O interstitial in amorphous InGaZnO<sub>4</sub>, at a site where it rests at charge 0 as a peroxide ion, with O bonded to Ga at 1.99 Å, Zn at 2.06 Å, In at 2.30 Å, and O bonded to Zn at 1.99 Å, Zn at 2.20 Å
functional: HSE06 hybrid DFT
remark: a learned potential made the glass; not checked against measurements, and a related check on crystals missed; the RPA puts such levels lower in energy; one site in one model
(0/2-) level's depth below the conduction band minimum: 1.31 eV